DFT results

Task: estimate the HSE06-D3(BJ)//r²SCAN+rVV10 result for the reaction F* + H* → HF(g) (recombinative desorption) at facing atoms of two dimer rows (Si-F and Ge-H) on otherwise passivated Si(001)-(2×1):H surface (simulation box cross-sectional area: 2.36 nm2) (remark: its k-points omit Γ, so the gap may be too wide).
Answer: computed E_gap (thin slab, incl. surface states, before reaction) 2.40 eV, top of the slab's occupied states referenced to vacuum before the step -5.72 eV, slab LUMO energy relative to vacuum before the reaction step -3.32 eV and computed band gap of the thin slab at the transition state (surface states included) 1.50 eV

Task: estimate the HSE06-D3(BJ)//r²SCAN+rVV10 result for the etch step (*Ge)(*GeH)2GeH → the surface without it + GeH2(g) (GeH2 leaving, with its neighbour's H) on H-terminated Ge(110) (one H per surface Ge atom) (simulation box with 1.36 nm² in-plane area) (remark: its k-points omit Γ, so the gap may be too wide).
Answer: computed electronic gap of the starting thin slab model, counting surface states 2.47 eV, highest occupied orbital energy of the initial slab on the absolute vacuum scale -5.13 eV and lowest unoccupied level of the slab relative to the vacuum level before reaction -2.66 eV